{"formula": "Sc6Au5Ga", "sg": "Cmmm", "xc": "r²SCAN", "11 component of the elastic stiffness tensor in Voigt notation [GPa]": 172, "12 component of the elastic stiffness tensor in Voigt notation [GPa]": 68.9, "13 component of the elastic stiffness tensor in Voigt notation [GPa]": 96.2, "22 component of the elastic stiffness tensor in Voigt notation [GPa]": 163, "23 component of the elastic stiffness tensor in Voigt notation [GPa]": 91.4, "33 component of the elastic stiffness tensor in Voigt notation [GPa]": 139}
{"formula": "Zr2Ru", "sg": "Cmcm, No. 63", "xc": "r²SCAN", "11 component of the elastic stiffness tensor in Voigt notation [GPa]": 265, "12 component of the elastic stiffness tensor in Voigt notation [GPa]": 96.6, "13 component of the elastic stiffness tensor in Voigt notation [GPa]": 68.6, "22 component of the elastic stiffness tensor in Voigt notation [GPa]": 235, "23 component of the elastic stiffness tensor in Voigt notation [GPa]": 98.5, "33 component of the elastic stiffness tensor in Voigt notation [GPa]": 230}